Computed values

Formula; System; Theory; Remark; ¹⁷O NMR quadrupolar coupling parameter C_Q [MHz]
low-density amorphous structure of InGaZnO4 at 5.53 grams per cubic centimetre; O atom (bonded to 1 In, 1 Ga and 1 Zn at 1.83 to 2.14 Å), defect-free, melt-quenched sample 1; HSE06 on r2SCAN geometries; "such values missed their lab check; a learned potential made the glass"; -4.02